Simulation summary

Compound & Symmetry & Method & Result \\
\hline
strontium nickel plutonium nitride (SrNiPu2N4) & Cmcm, no. 63 & r²SCAN & resistivity times mean free path along worst axis 245 ×10⁻¹⁶ Ω m²; spin polarisation of current 100 % \\
Ti-Mo-Fe compound Ti6MoFe5 & Cmmm, no. 65 & r²SCAN & resistivity times mean free path along worst axis 15.5 ×10⁻¹⁶ Ω m²; spin polarisation of current -25 % \\
Y-Pd-Au compound Y8Pd2Au & C2/m, no. 12 & r²SCAN & resistivity times mean free path along worst axis 32.7 ×10⁻¹⁶ Ω m²; spin polarisation of current 10 % \\
barium indium germanide (Ba4In3Ge) & Pmm2, no. 25 & r²SCAN & resistivity times mean free path along worst axis 610 ×10⁻¹⁶ Ω m² \\
Sr-Ca-Ag-Zn compound Sr2CaAg4Zn3 & P-4m2, no. 115 & r²SCAN & resistivity times mean free path along worst axis 23.6 ×10⁻¹⁶ Ω m² \\
Pd-Cu-Au compound Pd5CuAu4 & P4/mmm, no. 123 & r²SCAN & resistivity times mean free path along worst axis 14.7 ×10⁻¹⁶ Ω m² \\
AgAu2SnTe4 & I-42m & r2SCAN+rVV10 & resistivity times mean free path along worst axis 31.5 ×10⁻¹⁶ Ω m² \\
Ag-Au-Zn compound AgAuZn6 & P-6m2, no. 187 & r²SCAN & resistivity times mean free path along worst axis 10.1 ×10⁻¹⁶ Ω m² \\
Nb3WFe8 & P3m1 & r²SCAN & resistivity times mean free path along worst axis 23.4 ×10⁻¹⁶ Ω m²; spin polarisation of current -8 % \\
Nb2Co3Zn & P63/mmc & r²SCAN & resistivity times mean free path along worst axis 15.5 ×10⁻¹⁶ Ω m²; spin polarisation of current 25 % \\
lanthanum rhodium tin germanide (La2Rh4SnGe3) & P-4m2, no. 115 & r²SCAN & resistivity times mean free path along worst axis 34.1 ×10⁻¹⁶ Ω m² \\
lanthanum rhodium germanide (La3Rh2Ge4) & C2/m, no. 12 & r²SCAN & resistivity times mean free path along worst axis 37.0 ×10⁻¹⁶ Ω m² \\
palladium antimonide (PdSb2) & Pnnm, no. 58 & r²SCAN & resistivity times mean free path along worst axis 20.4 ×10⁻¹⁶ Ω m² \\
Nb-Pd-Au compound Nb5PdAu4 & P4/mmm, no. 123 & r²SCAN & resistivity times mean free path along worst axis 16.5 ×10⁻¹⁶ Ω m² \\
Pt2Ag6Au & C2/m & r²SCAN & resistivity times mean free path along worst axis 14.5 ×10⁻¹⁶ Ω m² \\
Mn3SeI7 & P3m1, no. 156 & r2SCAN+U+rVV10 & resistivity times mean free path along worst axis 65.8 ×10⁻¹⁶ Ω m²; spin polarisation of current 100 % \\